Calculated properties

At the PBEsol level, Nb3WNi4Si4 (Pm) shows a unit-cell parameter a of 6.146 Å, a b of 3.630 Å, a c of 7.005 Å, a calculated density of 8.602 g cm⁻³, an average nearest-neighbour interatomic distance of 2.383 Å and a conventional-cell β of 90.58 deg.
At the PBE+U level, V2RhMoO8 (C2/m, #12) shows a unit-cell parameter a of 9.464 Å, a b of 8.823 Å, a c of 7.905 Å and a conventional-cell β of 115.3 deg.
At the PBEsol level, MnFeNi (P3m1, #156) shows a unit-cell parameter a of 2.435 Å, a c of 5.998 Å, a calculated density of 9.137 g cm⁻³, an average nearest-neighbour interatomic distance of 2.379 Å, a shortest Fe–neighbor distance in the first coordination shell of 2.350 Å and a longest center-to-vertex distance in the Fe coordination polyhedron of 2.495 Å.
According to r2SCAN, Sn2SiGeO8 (Pmmm) (-0.5% uniaxial strain along [100]) has a unit-cell parameter a of 2.987 Å, a b of 6.409 Å, a c of 6.533 Å, a calculated density of 6.190 g cm⁻³, an average nearest-neighbour interatomic distance of 1.900 Å and a shortest Sn–neighbor distance in the first coordination shell of 1.971 Å.